Calculated properties

We ran r²SCAN on ZrNbMn2(110) surface [Fm-3m, cubic] (6.5 Å film) and found that its mean nearest-neighbour (NN) spacing is 2.668 Å, its slab thickness d between the centres of the outermost atoms is 5.179 Å and its minimum atomic pair distance r_min is 2.640 Å.

We ran r²SCAN+SOC on a neutral missing selenium atom (site 1 of 4) in KLaGeSe4 [P21, monoclinic] (28-atom cell, from the pure elements) (remark: doubtful: it includes the strain energy of another functional's geometry) and found that its E_form is 1.8 eV.

We ran HSE on a substitutional gold impurity at the copper site in Ir4Cu [I4/m, tetragonal] (1 in 8) and found that its D(E) averaged from about 0.4 eV below to about 0.4 eV above E_F is 0.652 states/eV per atom.

We ran GGA-PBEsol on GaAl6P3As4 [C2/m, monoclinic] and found that its D(E) averaged from about 0.4 eV below to about 0.4 eV above E_F is 0.382 states/eV per atom.